Simulation summary

Task: estimate the PET-MAD-S 1.6 (machine-learned potential) result for the (010) surface of Cu2HgGeS3Te (Cm) (7.9 Å film).
Answer: surface energy σ 0.4 J/m2

Task: estimate the r2SCAN+SOC result for the SrCa2Zn2 (100) surface (#65) (4.4 Å slab) (remark: doubtful: it includes the strain energy of another functional's geometry).
Answer: surface energy σ 0.6 J/m2

Task: estimate the PBEsol result for the CoTe2 (100) surface (#12) (9.6 Å slab).
Answer: surface energy σ 0.6 J/m2

Task: estimate the PBEsol result for the (110) surface of Ir8Cu (I4/mmm) (5.7 Å film).
Answer: surface energy σ 3.2 J/m2